Computed values

triclinic Ti2HfN3 (P-1), neutral Ti vacancy (site 2 of 2), pure-element reservoirs, 24-atom supercell / PBEsol / energy of formation: 3.6 eV
hexagonal Nb2ScB6 (P6/mmm) / PBEsol / bulk modulus B: 271 GPa